With r2SCAN, we obtain for an O atom (bonded to 2 In and 1 Ga; to 3 In and 1 Ga without the defect; 3.03 Å from the defect) at interstitial H (charge +1; as a hydroxyl; nearest metals Ga at 2.5 Å, In at 2.7 Å, In at 2.8 Å, Ga at 3.1 Å and In at 3.1 Å) in In-Ga-O in the amorphous phase (In:Ga at. ratio 2:1) (remark: such values missed their lab check; a learned potential made the glass; includes a lasting rearrangement of the glass) a ¹⁷O QCC (C_Q) of 5.02 MHz and a η (EFG) of 0.27. With r2SCAN on r2SCAN+rVV10 geometries, we obtain for a C atom (in CO; bonded to O, and to 3 Mo of the surface) of the adsorbed product of the step CCTBA → CO* + C11H10Co2O5* (CCTBA dissociates at its Co-C bond) on bare Mo(110) (coverage 0.89 per nm²) (remark: the product may have lower forms) a ground-state q_Bader(C) of 0.11 e, a final-state partial charge on C from Bader analysis, including the charge of the core hole of -0.49 e and a gain in QTAIM electron population of the adsorbate due to the core hole (exaggerates the charge transfer) of 1.12.